According to r²SCAN+rVV10, TiNb₂Mo₅ [I4/mmm, tetragonal] (remark: doubtful: it includes the strain energy of another functional's geometry) has an energy of mixing from Ti3Mo5 and Nb3Mo5 in the Im-3m structure of -6.089 meV/atom.